{"compound": "Pd3Se2", "space_group": "Cmcm", "system": "Br substituting for Se (8-fold site), 1 in 12", "method": "DFT-PBEsol", "substitutional energy [eV]": 0.46}
{"compound": "hexagonal BaFeO3", "system": "substitutional Ag on the Fe site (site 1 of 2), substitution level 1/6", "method": "DFT (r2SCAN)", "mean density of states in a window of roughly ±0.4 eV centred on E_F [states/eV per atom]": 0.083, "degree of spin polarisation around E_F [%]": -34.84, "net spin magnetisation per cell [Bohr magnetons]": 17, "maximum site-projected spin moment [Bohr magnetons]": 3.852}